formula	system	functional	remark	stable charge state with the Fermi level at the VBM of orthorhombic HfO₂ [e]	lowest-energy charge state with the Fermi level at the conduction-band minimum of orthorhombic HfO₂ [e]
V_O–Cl complex near the o-HfO₂(100)/a-SiO₂ interface	d = 0.3 Å from interface 1, in the o-HfO₂ region	DFT-r2SCAN	one site in one model; shallow levels aren't counted; the passivant doesn't stay bonded at the defect; includes a wider rearrangement of the stack; its depth differs with its charge	3	-1